Simulation summary

When Cr1 Hf1 Zr2 [Pmmm, orthorhombic] is calculated with DFT-PBEsol, the d$_{max}$ from Cr to its first coordination shell is 3.414 Å.
When ordered Na$_{0.5}$Li$_{0.5}$CrF$_{4}$ [Immm, orthorhombic] (+1.6% biaxial strain in the (100) plane) is calculated with DFT-PBEsol, the d$_{max}$ from Cr to its first coordination shell is 1.955 Å and the relative change in the (100) interplanar spacing is -0.533 %.
When Cr1 Se2 V1 [C2/m, monoclinic] (-1.2% uniaxial strain along [010]) is calculated with DFT-PBE, the d$_{max}$ from Cr to its first coordination shell is 3.017 Å and the avg. transverse strain ε$_{T}$ is 0.371 %.